diamond cubic silicon, Au substitutional (Au_Si), most favourable atomic arrangement for each defect charge
functional: DD-r²SCAN
remark: the spin is unsure
relaxation volume (charge -1, Fermi level at the valence band top): 2.0 Å³
relaxation volume (charge -1, Fermi level at the conduction band bottom): 4.7 Å³
slope of the formation energy with tensile biaxial strain in the (001) plane (charge -1, Fermi level at the valence band top, minimum over orientations): -176 meV/%
slope of the formation energy with tensile biaxial strain in the (001) plane (charge -1, Fermi level at the valence band top, maximum over orientations): 64 meV/%
slope of the formation energy with tensile strain under uniaxial stress along [110] (charge -1, Fermi level at the valence band top, minimum over orientations): -82 meV/%
slope of the formation energy with tensile strain under uniaxial stress along [110] (charge -1, Fermi level at the valence band top, maximum over orientations): 30 meV/%

Pd2N (#58)
functional: r²SCAN+rVV10//rev-vdW-DF2
remark: not checked against measurements; counts from a falsely ferromagnetic state of an element; has imaginary modes
formation energy: 0.6 eV per atom

W_3 on ML 1T-HfS2, non-reacted adsorption configuration
functional: rev-vdW-DF2
remark: the same calculation in r2SCAN+rVV10 missed its lab check; rests on an intact structure that is metastable against reacting with the surface
energy of the heaped or upright form less the flat-lying form: -0.48 eV

reaction [Zr(O2)(OH)2(H2O)2] + H2O2 ⇌ [Zr(O2)2(H2O)4] in aqueous solution, ligand, in any protonation state: peroxide
functional: ωB97M-V/SMD//B3LYP-D4 with 12 explicit outer waters
remark: not checked against measurements, and ωB97M-V/SMD's mean absolute error on binding constants is 1.8 log units
log10 of the equilibrium constant at 25 °C: 12.0
standard Gibbs energy of reaction at 25 °C: -68.4 kJ/mol

amorphous mixed oxide of indium, gallium and zinc in the atomic proportions 2:3:1, O atom (bonded to 2 In and 1 Ga; 3.16 Å from the defect) at interstitial H (charge -1; as a hydroxyl; nearest metals Zn at 2.4 Å, In at 2.5 Å, In at 2.5 Å, In at 2.6 Å and In at 2.9 Å)
functional: DFT-r2SCAN
remark: not checked against measurements; a learned potential made the glass; metals trap two of the electrons, and in HSE06 such forms are almost never as stable as charge +1; includes a lasting rearrangement of the glass; without the cell's charged background, about 0.2 eV higher per unit of positive charge; with the core hole its sign may differ
initial-state O 1s binding-energy shift (relative to its element's mean in the defect-free film): -0.15 eV
initial-state O 1s binding-energy shift (relative to the same atom without the defect): -0.24 eV

amorphous mixed oxide of indium, gallium and zinc in the atomic proportions 4:1:1, H atom (of a hydroxyl; nearest O at 0.987 and 1.69 Å; its O has In at 2.12 Å (which has 6 O), In at 2.27 Å (4 O), In at 2.48 Å (6 O)) at interstitial H (charge -1; as a hydroxyl; nearest metals In at 2.3 Å, Zn at 2.4 Å, In at 2.5 Å, Zn at 2.5 Å and In at 2.7 Å)
functional: DFT-r2SCAN
remark: such values missed their lab check, which had only other elements; a learned potential made the glass; it may ionize in a larger cell; metals trap two of the electrons, and in HSE06 such forms are almost never as stable as charge +1
quadrupole coupling C_Q of ²H: 0.220 MHz
field-gradient asymmetry η: 0.08

Ti(CH3CH(CH3)O)(CH3C(CH3)O) adsorbed on Si/Ti-terminated C54-TiSi2(131) (axes a < b < c)
functional: rev-vdW-DF2
shortest bond from adsorbate Ti to surface Si: 2.59 Å
shortest bond from adsorbate Ti to surface Ti: 2.87 Å
shortest bond from adsorbate O to surface Ti: 1.92 Å
longest C-C bond length within the adsorbate: 1.52 Å
longest Ti-O bond length within the adsorbate: 2.05 Å
longest C-O bond length within the adsorbate: 1.46 Å

initially bare wurtzite ZnO(10-10), after replacing 0.7 O per nm² by 2 Br each, 1.34 nm² cell
functional: r²SCAN+rVV10
mean Bader charge (added Br bonded to 3 Zn): -0.54 e
mean Br-Zn bond length (added Br bonded to 3 Zn): 2.562 Å